Simulation summary

dimerized Si(100) (2×1) with a monolayer of H, one on each dimer atom, Xe atom (no bond to the surface) of reacted XeF2 (split into Xe (with no bond to the surface) and 2 × F (on Si)), coverage 0.85 per nm²
functional: HSE06 ΔSCF on r²SCAN+rVV10 geometries
remark: not checked against measurements; other products may be lower
core-level Xe 3d5/2 binding-energy shift (relative to Xe bonded to 2 F in gaseous XeF2): -4.70 eV

amorphous oxide of In and Ga in the atomic ratio 2:1, In atom (bonded to 6 O; 3.76 Å from the defect) at interstitial H (charge -1; as H on metal; nearest metals In at 1.8 Å, In at 2.2 Å, Ga at 2.3 Å, In at 2.6 Å and Ga at 3.5 Å)
functional: r2SCAN meta-GGA
remark: not checked against measurements; a learned potential made the glass; usually not the lowest form at this charge; without the cell's charged background, about 0.2 eV higher per unit of positive charge; with the core hole its sign may differ
initial-state In 1s binding-energy shift (relative to its element's mean in the defect-free film): 0.14 eV
initial-state In 1s binding-energy shift (relative to the same atom without the defect): 0.02 eV

surface reaction TiBr4* + SiH3* ⟶ TiBr3* + SiH3Br* on the Si-terminated C54-TiSi2(111) slab
functional: optB88-vdW//rev-vdW-DF2
remark: this method puts whole depositions too far uphill; a pose with a barely broken bond is lower
reaction energy (each species adsorbed separately): 0.27 eV

single Pt_ad on TiN(111) + 1 ML F (adlayer at the next N lattice positions), including any reaction with the surface
functional: RPBE
remark: the same calculation in r2SCAN+rVV10 missed its lab check; it reacts with the surface, and a lower structure may well be missing; an idealized termination
binding energy against the free atom (positive if bound): 2.40 eV

polar orthorhombic Hf0.5Zr0.5O2 (space group 29) with a cation-site Ti fraction of 6.25%, (111) film at -3% biaxial strain, one quasi-random Hf15Zr15Ti2O64 cell, single domain, axis 1 the long one and 3 along the polarization as counted from fluorite
functional: r²SCAN+rVV10
remark: not checked against measurements
piezoelectric constant d33,f of a clamped film (along its normal): -3.45 pm/V

amorphous InGaZnO4, Zn atom (bonded to 3 O; to 4 O without the defect; 1.66 Å from the defect) at an O vacancy (charge 0; the missing O was bonded to 1 Ga and 3 Zn; nearest metals Zn at 1.7 Å, Zn at 1.8 Å, Ga at 1.8 Å, Zn at 2.6 Å and In at 3.4 Å)
functional: HSE06 on r²SCAN geometries
remark: such values missed their lab check; a learned potential made the glass
quadrupole coupling C_Q of ⁶⁷Zn: 17.3 MHz

beta-Si3N4 in P63/m, As on N's site, charge -1, spin 1/2, on the N site with 3 Si at a mean 1.74 Å, about C1 symmetry, nucleus: As with 3 Si at 2.15 to 2.25 Å, part of the defect, 2.25 Å from the atom with the most spin
functional: HSE06 hybrid DFT
remark: this charge is never the stable one; the isotropic part lacks core polarization; in a test radical the isotropic part was over 25% off the all-electron value
isotropic ⁷⁵As hyperfine coupling a: 11.1 MHz
axial ⁷⁵As hyperfine coupling b (A∥ = a + 2b): 2.14 MHz

clean (0001) surface of cobalt, surface Co atom (bonded to 9 Co, and to F and Cl of the adsorbate; 0.2 Å above the adsorbate-free surface's top heavy atom) beside reacted ClF3 (split into Cl (on Co) and 3 × F (on Co)), coverage 1.19 per nm²
functional: r²SCAN+rVV10
remark: other products may be lower
shortest bond length Co-Co: 2.43 Å
longest bond length Co-Co: 2.60 Å
bond length Co-F (to the adsorbate): 2.10 Å
bond length Co-Cl (to the adsorbate): 2.41 Å

surface reaction CC(O)O_ads → CO2_ads + C_ads over Ir(211)
functional: RPBE//rev-vdW-DF2
activation barrier from the adsorbed reactant: 0.93 eV

4H-silicon carbide, Cr at the Si position, 4H polytype, charge +1, spin 1/2, on the hexagonal site of Si, about C1 symmetry, nucleus: Cr with 4 C at 1.89 to 1.90 Å, part of the defect and with the most spin
functional: r²SCAN on HSE06 geometries
remark: not checked against measurements
quadrupole coupling eQVzz/h of ⁵³Cr: -21.5 MHz

wz-Al0.67Sc0.33N with a cation-site Y concentration of 12.5%, stress-free, one quasi-random Al26Sc16Y6N48 cell, lowest unconstrained path found for polarization reversal in 48 formula units
functional: HSE06 on r²SCAN+rVV10 geometries
remark: not checked against measurements
switching barrier: 49.7 meV per formula unit

(101) surface of α-cristobalite SiO2 with a single-silanol density of 4.9 nm⁻², etch step (*O)3Si(CH3) + H(g) → (*O)3Si(CH2•) + H2(g) (H• taking H), 1.63 nm² cell
functional: r²SCAN+rVV10
highest occupied level of the slab (before the step, relative to vacuum): -7.98 eV
lowest unoccupied level of the slab (before the step, relative to vacuum): -1.35 eV
change in the cell's outward dipole (at the transition state, from the surface before the step): -0.03 e Å

amorphous Ga2O3, Ga atom (bonded to 5 O; 3.00 Å from the defect) at interstitial H (charge -1; as a hydroxyl; nearest metals Ga at 2.5 Å, Ga at 2.5 Å, Ga at 2.8 Å, Ga at 3.0 Å and Ga at 3.0 Å)
functional: LAK on r²SCAN geometries
remark: such values missed their lab check; a learned potential made the glass; metals trap two of the electrons, and in HSE06 such forms are almost never as stable as charge +1; includes a lasting rearrangement of the glass
quadrupole coupling C_Q of ⁷¹Ga: 12.8 MHz

aqueous cleavage of the Si-O bond of Si(OSiH3)2(CH3)-OSiH3 (a cluster model of a low-k organosilicate) by HO2⁻ (keeping its O-O bond), 3 further explicit waters, etchant at 1 mol/L, associative path
functional: ωB97M-V/SMD//B3LYP-D4
remark: this method missed its lab check
gas-phase electronic part of the Gibbs energy barrier at 25 °C: -84.9 kJ/mol
continuum solvation part of the Gibbs energy barrier at 25 °C: 74.6 kJ/mol
zero-point part of the Gibbs energy barrier at 25 °C: 9.5 kJ/mol
thermal enthalpy part of the Gibbs energy barrier at 25 °C: -2.6 kJ/mol
entropic (-TΔS) part of the Gibbs energy barrier at 25 °C: 61.0 kJ/mol

ionizing collision of an electron with a free InClBr2 molecule producing InBr2 + Cl⁺ + 2e
functional: ωB97M-V//ωB97X-D3(BJ)
remark: not checked against measurements
thermochemical threshold energy at 0 K: 16.65 eV

amorphous Ga-Zn oxide (Ga:Zn = 1:5), O atom (bonded to 1 Ga and 2 Zn; 2.93 Å from the defect) at interstitial H (charge -1; as a hydroxyl; nearest metals Ga at 2.4 Å, Zn at 2.5 Å, Zn at 2.5 Å, Zn at 2.6 Å and Zn at 3.0 Å)
functional: HSE06 on r²SCAN geometries
remark: such values missed their lab check; a learned potential made the glass; it may ionize in a larger cell; metals trap two of the electrons, and in HSE06 such forms are almost never as stable as charge +1; includes a lasting rearrangement of the glass
quadrupole coupling C_Q of ¹⁷O: 4.08 MHz